First-principles data

Task: estimate the r2SCAN+U result for calcium metaniobate in Pc.
Answer: calculated bandgap energy 2.54 eV

Task: estimate the DFT-r2SCAN result for KRh$_4$Sb$_{12}$ in Im-3.
Answer: calculated bandgap energy 0.00 eV